Q: What does r²SCAN+rVV10 give for the ligand transfer F* + AlCl(CH3)2 → Cl* + AlF(CH3)2, which hands Cl to a top Sn atom (originally bonded to 6 F) on SnF4(001) (1.65 nm² cell)?
A: The new chlorine–tin bond length in the product is 2.27 angstrom.